Calculated properties

At the r2SCAN-D4//ωB97X-D3(BJ) level, the product complex for the gas-phase protonolysis reaction Pt(CH3O)F5 + CH3OH → Pt(CH3O)2F4 + HF (triplet) (remark: not checked against measurements; a species has a lower, rearranged form; strong spin-orbit coupling is left out) shows an enthalpy at 298 K relative to the separated reactants of -137.6 kJ/mol.
At the ωB97M-V//ωB97X-D3(BJ) level, an intermediate minimum on the potential energy surface for the gas-phase ligand exchange In(CH3)Cl2 + Al(CH3)3 → In(CH3)2Cl + Al(CH3)2Cl (singlet, with both the old and the new bonds) (remark: not checked against measurements) shows an enthalpy at 298 K relative to the separated reactants of -96.6 kJ/mol.
At the HSE06 level, Si on Hf's site next to Y on Hf's site in HfO2 (Pca21) (charge 0, spin 1/2, about C1 symmetry, nucleus: Hf with 7 O at 2.08 to 2.34 Å, 3.38 Å from the atom with the most spin) (remark: a lower, rearranged state exists; the electron may be partly the host's own; the isotropic part lacks core polarization) shows an isotropic ¹⁷⁷Hf hyperfine coupling a of -11.1 MHz and an axial ¹⁷⁷Hf hyperfine coupling b (A∥ = a + 2b) of 0.36 MHz.
At the PBEsol on HSE06 geometries level, a complex of titanium at the hafnium position and nitrogen at the oxygen position in hafnon (HfO4Si) (charge 0, spin 1/2, about Cs symmetry, nucleus: Ti with 7 O at 2.01 to 2.27 Å and 1 N at 2.06 Å, part of the defect, 2.06 Å from the atom with the most spin) (remark: not checked against measurements) shows a quadrupole coupling eQVzz/h of ⁴⁷Ti of 36.8 MHz.
According to HSE06 on r2SCAN geometries, an O atom (bonded to 3 Ga; 3.35 Å from the defect) at interstitial H (charge +1; as a hydroxyl; nearest metals Ga at 2.3 Å, Ga at 2.5 Å, In at 2.8 Å, Ga at 2.8 Å and In at 3.3 Å) in In-Ga-O in the amorphous phase (In:Ga at. ratio 1:5) (remark: such values missed their lab check; a learned potential made the glass; includes a lasting rearrangement of the glass) has a quadrupole coupling C_Q of ¹⁷O of 3.54 MHz.
According to harmonic transition-state theory on RPBE//rev-vdW-DF2, the reaction CHCHCCH(O)CH2CHCC* → CHCHCCHO* + CH2CHCC* on Rh(100) has a log10 of the forward rate constant in s⁻¹ (200 °C) of 8.5, a log10 of the forward rate constant in s⁻¹ (300 °C) of 9.5, a log10 of the forward rate constant in s⁻¹ (400 °C) of 10.3 and a log10 of the backward rate constant in s⁻¹ (300 °C, per site at unit coverages) of 0.5.
According to HSE06 on r2SCAN geometries, an O atom (bonded to 2 In and 1 Zn at 2.01 to 2.10 Å) in In-Zn-O in the amorphous phase (In:Zn at. ratio 2:1) (defect-free, quenched sample 8) (remark: such values missed their lab check; a learned potential made the glass) has a quadrupole coupling C_Q of ¹⁷O of 5.79 MHz.
According to HSE06-D3(BJ)//r2SCAN+rVV10, the reaction SbH3(g) → SbH2* + H* (dissociative adsorption) at the two atoms of the upper terrace's last dimer (bare Si and bare Si) on otherwise H-passivated Si(001)-2×1 surface with rebonded SB steps (4.73 nm² cell) (remark: r2SCAN+rVV10 missed its lab check on barriers; a barrierless path may exist; a lower path may exist) has an activation barrier (from the adsorbed state) of 0.06 eV, a transition-state energy (relative to the separated reactants) of -0.39 eV, a reverse barrier of 2.35 eV and an overall barrier (largest rise from any state to a later one) of 0.06 eV.
At the r²SCAN level, Mo at the Σ3 (112)[1-10] symmetric tilt grain boundary in fcc Cu (substituting for Cu, 3.19 solute atoms per nm²) (remark: the functionals differ on the solute's moment) shows a magnetic moment of the Mo solute of 0.60 μB.
According to BEEF-vdW on rev-vdW-DF2 geometries, an ordered monolayer of the alkene C8H8 (C-H* + R-CH=CH2 → C-CH2CH2R*, R = phenyl) on diamond(111) fully terminated by H, one H per top-layer C atom (remark: this kind of calculation missed its lab check) has a packing density with the lowest energy per molecule (out of 3.65, 4.56 and 5.21) of 4.56 molecules/nm².
According to r2SCAN ΔSCF on r2SCAN+rVV10 geometries, a Ni atom (in C5H5Ni; bonded to 5 C, and to N of the surface) of reacted NiCp2 (split into C5H5Ni (on N) and C5H5 (on Ti)) on bare (100) face of TiN (coverage 0.86 per nm²) (remark: not checked against measurements; other products may be lower; less sure for a transition metal in a compound) has a core-level Ni 2p3/2 binding-energy shift (relative to Ni bonded to 4 C in gaseous Ni(CO)4, after adding the adsorbate-free surface's work function) of -6.41 eV, an initial-state part of the Ni 2p3/2 shift (relative to Ni bonded to 4 C in gaseous Ni(CO)4, after adding the adsorbate-free surface's work function) of -3.64 eV and a final-state (screening) part of the Ni 2p3/2 shift (relative to Ni bonded to 4 C in gaseous Ni(CO)4, after adding the adsorbate-free surface's work function) of -2.77 eV.
According to HSE06, Au on In's site in zinc-blende InP (F-43m) (charge +1, spin 3/2, about Td symmetry, nucleus: In with 4 P at 2.56 to 2.57 Å, 8.33 Å from the atom with the most spin, mean of 12 alike) (remark: the ground state is unsure; the isotropic part lacks core polarization) has a principal ¹¹⁵In hyperfine value (smallest in size) of -0.64 MHz, a principal ¹¹⁵In hyperfine value (middle in size) of -2.71 MHz and a principal ¹¹⁵In hyperfine value (largest in size) of -2.74 MHz.
According to r2SCAN+rVV10, the band of the C-H stretch of CH bonded to two C (5 modes per cell) at the reacting site after the step O-H* + SiPh(OMe)3 → O-SiPh(OMe)2* + MeOH on hydroxyl-covered (0001) face of alpha-Al2O3 with 15.3 bridged OH groups/nm² (1.4 nm² cell) (remark: such values missed their lab check in r2SCAN+rVV10; the product may have lower forms) has a harmonic wavenumber (intensity-weighted mean) of 3162 cm-1, an anharmonic wavenumber (Morse estimate) of 3035 cm-1 and a harmonic wavenumber with D in place of H of 2340 cm-1.
At the r2SCAN+rVV10 level, the etch step (*O)3SiF + CF4(g) → (*O)2SiF2 + *OCF3 (CF4 breaking the Si-O back bond) on amorphous SiO2 with an areal fluorine density of 4.1 atoms/nm² (at the Si that starts bonded to F at 1.56, O at 1.61, O at 1.62 and O at 1.64 Å, whose 1.64 Å bond breaks, 1.45 nm² cell) (remark: one patch of a glass that a learned potential made; one site of one small amorphous model; the surface is metastable, as it has a lower form) shows a zero-point correction to the activation barrier (from the adsorbed state) of -0.02 eV, a zero-point correction to the transition-state energy (relative to the separated reactants) of -0.01 eV, a zero-point correction to the adsorption energy before reaction of 0.02 eV and a zero-point correction to the reaction energy (from the separated reactants to the product) of 0.01 eV.
At the r2SCAN on r2SCAN+rVV10 geometries level, one triplet O2 molecule in amorphous MgAl2O4 (remark: not checked against measurements; a learned potential made the glass; the search can miss sites where the gas takes an electron or reacts; for the intact gas, which may also react with the glass; in some cells the gas is partly an ion, which semilocal DFT favours, or some of the gas's spin passes to the glass, or one of the path's saddles is unconfirmed, so the barrier may be too low, or a lower path may be missing, or what the saddle joins is unconfirmed, or another electronic state may be lower, or the top is approximate, as no saddle converged, or the gas reacts beyond the saddle, or the barrier is only a lower bound for its path) shows a barrier to permeation (highest point of the easiest path through the glass, relative to the free gas, median over 5 cells) of 3.48 eV and a barrier to diffusion (highest point of the easiest path through the glass, relative to the lowest site, median over 5 cells) of 2.73 eV.
At the HSE06-D3(BJ)//r2SCAN+rVV10 level, the reaction Ca* + F* + SiH4(g) → CaH* + SiH3F(g) at a top Ca atom (originally bonded to 7 F) on (111) surface of CaF2 (1.52 nm² cell) (remark: not checked against measurements) shows a reaction energy of the ligand's uptake of 1.32 eV.
At the HSE06 level, W on Hf's site next to interstitial H in HfZrO4 (Pc) (polar orthorhombic phase, Hf and Zr in alternate (001) planes, charge -2, spin 1/2, about C1 symmetry, nucleus: O with 2 Zr at 2.03 to 2.15 Å and 1 Hf at 2.12 Å, 3.25 Å from the atom with the most spin) shows a principal ¹⁷O hyperfine value (smallest in size) of -4.82 MHz, a principal ¹⁷O hyperfine value (middle in size) of -4.84 MHz, a principal ¹⁷O hyperfine value (largest in size) of -9.40 MHz and a core-polarization part of the isotropic ¹⁷O hyperfine coupling of 0.92 MHz.
At the PBEsol level, Pt transport along the (11-21)/[1-100] symmetric tilt grain boundary in hexagonal close-packed Ru (remark: the same calculation in r2SCAN missed its lab check) shows a migration barrier of the pair of substitutional Pt and a vacancy on Ru sites (along [1-100]) of 1.59 eV and a migration barrier of the pair of substitutional Pt and a vacancy on Ru sites (along [11-2-6]) of 1.59 eV.
At the DD-PBE0 on HSE06 geometries level, a complex of silicon at the zirconium position and carbon at the oxygen position in baddeleyite (O2Zr) (charge -1, spin 1/2, on the O site with 4 Zr at a mean 2.21 Å, about C1 symmetry, nucleus: Si with 3 O at 1.66 to 1.73 Å and 1 C at 1.86 Å, part of the defect, 1.86 Å from the atom with the most spin) (remark: this charge is never the stable one) shows a net spin on the atom (in its Voronoi cell) of 0.004 electrons.
According to r²SCAN, Ni on P's site in MoP (P-6m2) (remark: not checked against measurements) has a solution energy (against bulk Ni and bulk P) of 2.70 eV.
According to HSE06 ΔSCF, an O atom (bonded to 2 Si at 1.64 Å with an angle of 122°; 6.2 Å from the defect's centre; 3.8 Å into the amorphous SiO2 from the interface) at interstitial H (charge +1; 0.1 Å into the amorphous SiO2 from the interface) in a stack of nitrided SiO2 on 4H-SiC(11-20) (remark: atoms' shifts narrowly missed their lab check; one small model of the interface) has a core-level O 1s binding-energy shift (relative to the mean line inside the amorphous SiO2 without the defect) of 0.47 eV.
At the r2SCAN on r2SCAN+rVV10 geometries level, a surface Mo atom (bonded to O and 10 Mo, and to N of the adsorbate; 0.9 Å below the adsorbate-free surface's top heavy atom; one of 2 alike) beside reacted Hf(NEtMe)4 (split into C9H24HfN3 (on Mo and O) and C3H8N (on Mo)) on Mo(110) with half a monolayer of O adsorbed at three-fold hollows in a (2×1) pattern (coverage 0.55 per nm²) (remark: other products may be lower) shows a Bader charge of Mo (ground state) of 0.45 e, a Bader charge of Mo (with the core hole, counting its charge) of 0.01 e and a range of the initial-state Mo 3d5/2 shifts over the like atoms (highest less lowest) of 0.09 eV.
At the HSE06 on r2SCAN geometries level, an O atom (neighbours Ga at 1.98 Å (which has 5 O), Zn at 1.98 Å (4 O), Zn at 2.01 Å (4 O), In at 2.31 Å (5 O); 2.42 Å from the defect) at an O vacancy with one H 4.3 Å away (charge 0; as H on metal; the missing O was bonded to 3 Ga; the metals nearest to the vacant site are Ga at 1.7 Å, Zn at 2.0 Å, In at 2.1 Å, Ga at 3.1 Å and Zn at 3.4 Å) in amorphous InGaZnO_x (In/Ga/Zn molar ratio 1/4/1) (remark: a learned potential made the glass; this form is never the stable one in HSE06) shows a net s spin on the atom (in its PAW sphere) of 0.004 electrons and a net p spin on the atom (in its PAW sphere) of 0.042 electrons.
According to rev-vdW-DF2 with spin-orbit coupling, a bilayer of MoSiGeN4 (N-Ge-N-Mo-N-Si-N from the bottom) on WSi2N4 in AbBcBbA BcCaCcB stacking (sites lettered from the bottom, anions in capitals, strained to a common lattice) (remark: not checked against measurements) has a calculated band gap of 0.64 eV.